1. BaMgAg$_2$V$_2$O$_8$ [#147]: PBEsol C$_{33}$ 114.3 GPa, C$_{44}$ 32.10 GPa, Poisson's ratio ν$_H$ in the Hill approximation 0.339, polycrystalline longitudinal sound velocity 5.030 km s⁻¹, shear sound speed (polycrystalline) 2.484 km s⁻¹, elastic-constant Debye temperature T$_D$ 350.3 K
2. Ga$_4$P$_2$AsSb [#111]: PBEsol C$_{33}$ 111.4 GPa, C$_{44}$ 53.34 GPa, Poisson's ratio ν$_H$ in the Hill approximation 0.247, calculated Vickers hardness (empirical relation) 6.500 GPa, polycrystalline longitudinal sound velocity 5.103 km s⁻¹, shear sound speed (polycrystalline) 2.959 km s⁻¹
3. PdAgNiSn$_2$ [#156]: PBEsol C$_{33}$ 191.3 GPa, C$_{44}$ 35.99 GPa, Poisson's ratio ν$_H$ in the Hill approximation 0.365, polycrystalline longitudinal sound velocity 4.200 km s⁻¹, shear sound speed (polycrystalline) 1.935 km s⁻¹, elastic-constant Debye temperature T$_D$ 247.8 K
4. In$_2$Ga$_3$AsP$_4$ [#160]: PBEsol C$_{33}$ 149.6 GPa, C$_{44}$ 35.11 GPa, Poisson's ratio ν$_H$ in the Hill approximation 0.266, calculated Vickers hardness (empirical relation) 6.032 GPa, polycrystalline longitudinal sound velocity 5.182 km s⁻¹, shear sound speed (polycrystalline) 2.925 km s⁻¹
5. Ti$_5$Pd [#123]: PBEsol C$_{33}$ 153.4 GPa, C$_{44}$ 72.81 GPa, direction-averaged Drude plasma frequency 3.553 eV, ab-plane unscreened plasma frequency 3.952 eV, Drude ħω_p (c-axis component) 2.578 eV, ρ × λ (directional average) 10.51 10⁻¹⁶ Ω m²
6. HfZnIn [#194]: PBEsol C$_{33}$ 189.0 GPa, C$_{44}$ 82.04 GPa, direction-averaged Drude plasma frequency 3.810 eV, ab-plane unscreened plasma frequency 2.647 eV, Drude ħω_p (c-axis component) 5.435 eV, ρ × λ (directional average) 20.63 10⁻¹⁶ Ω m²
7. Sr$_2$CdSe$_2$F$_2$ [#115]: PBEsol C$_{33}$ 75.69 GPa, C$_{44}$ 31.41 GPa, Poisson's ratio ν$_H$ in the Hill approximation 0.281, polycrystalline longitudinal sound velocity 4.168 km s⁻¹, shear sound speed (polycrystalline) 2.299 km s⁻¹, elastic-constant Debye temperature T$_D$ 273.6 K
8. Pt$_4$Cu$_3$ [#146]: PBEsol C$_{33}$ 348.4 GPa, C$_{44}$ 62.49 GPa, Poisson's ratio ν$_H$ in the Hill approximation 0.367, polycrystalline longitudinal sound velocity 4.384 km s⁻¹, shear sound speed (polycrystalline) 2.011 km s⁻¹, elastic-constant Debye temperature T$_D$ 282.5 K
9. In2Al2PSb3 [R3m]: PBEsol C$_{33}$ 102.5 GPa, C$_{44}$ 22.01 GPa, Poisson's ratio ν$_H$ in the Hill approximation 0.297, calculated Vickers hardness (empirical relation) 3.654 GPa, polycrystalline longitudinal sound velocity 4.182 km s⁻¹, shear sound speed (polycrystalline) 2.245 km s⁻¹
10. Sc2HfIn3 [P4/mmm]: PBEsol C$_{33}$ 123.8 GPa, C$_{44}$ 69.13 GPa, direction-averaged Drude plasma frequency 3.809 eV, ab-plane unscreened plasma frequency 4.170 eV, Drude ħω_p (c-axis component) 2.960 eV, ρ × λ (directional average) 14.60 10⁻¹⁶ Ω m²
11. GaAlSb$_2$ [#122]: PBEsol C$_{33}$ 80.93 GPa, C$_{44}$ 38.33 GPa, highest Γ-point phonon frequency of the simulation cell 312.7 cm⁻¹, Poisson's ratio ν$_H$ in the Hill approximation 0.260, calculated Vickers hardness (empirical relation) 4.552 GPa, polycrystalline longitudinal sound velocity 4.361 km s⁻¹; vs expt.: Al0.5Ga0.5Sb (alloy, F-43m): Knoop hardness 335 kgf/mm² (polycrystal)
12. Ti$_2$FeH$_2$ [#139]: HSE06 C$_{33}$ 316.8 GPa, C$_{44}$ 105.5 GPa, Poisson's ratio ν$_H$ in the Hill approximation 0.251, polycrystalline longitudinal sound velocity 7.777 km s⁻¹, shear sound speed (polycrystalline) 4.483 km s⁻¹, elastic-constant Debye temperature T$_D$ 706.2 K
13. Ta$_4$SbC$_2$As [#187]: PBEsol C$_{33}$ 359.0 GPa, C$_{44}$ 132.0 GPa, Poisson's ratio ν$_H$ in the Hill approximation 0.279, polycrystalline longitudinal sound velocity 5.220 km s⁻¹, shear sound speed (polycrystalline) 2.889 km s⁻¹, elastic-constant Debye temperature T$_D$ 391.2 K
14. HfAgZn [#129]: PBEsol C$_{33}$ 139.4 GPa, C$_{44}$ 77.71 GPa, direction-averaged Drude plasma frequency 4.625 eV, ab-plane unscreened plasma frequency 4.670 eV, Drude ħω_p (c-axis component) 4.534 eV, ρ × λ (directional average) 13.35 10⁻¹⁶ Ω m²
15. Na$_3$WO$_3$F$_3$ [#146]: PBEsol C$_{33}$ 66.61 GPa, C$_{44}$ 25.75 GPa, Poisson's ratio ν$_H$ in the Hill approximation 0.274, polycrystalline longitudinal sound velocity 4.257 km s⁻¹, shear sound speed (polycrystalline) 2.376 km s⁻¹, elastic-constant Debye temperature T$_D$ 331.8 K
16. MgCd$_2$S$_2$Se [#119]: PBEsol C$_{33}$ 65.50 GPa, C$_{44}$ 24.82 GPa, Poisson's ratio ν$_H$ in the Hill approximation 0.365, polycrystalline longitudinal sound velocity 4.289 km s⁻¹, shear sound speed (polycrystalline) 1.975 km s⁻¹, elastic-constant Debye temperature T$_D$ 226.3 K